First-principles data

α-cristobalite SiO2(101) with 4.9 single silanols per nm², etch step (*CH2)(*O)2SiF + CH3F(g) → (*O)2SiF2 + *CH2(CH3) (CH3F breaking the Si-C back bond; CH2 in place of one of the site's O neighbours), 1.63 nm² cell by ωB97M-V//r2SCAN+rVV10 with a CCSD(T) cluster correction (remark: r2SCAN+rVV10 missed its lab check on barriers; the product probably lies well above its usual form) → reverse barrier 4.32 eV
H-terminated Si(001)-(2×1) except at the reaction site, reaction SiH2CH3* + H* → SiH2* + CH4(g) (elimination from an adsorbed fragment; the group's CH3 leaves with the other site's H) at the two atoms of one dimer (Si-SiH2CH3 and Si-H), 2.36 nm² cell by ωB97M-V//r2SCAN+rVV10 (remark: not checked against measurements; may be too high, as the path was followed without spin; the path's product lies well above the lowest) → reverse barrier (from the adsorbed products) 0.71 eV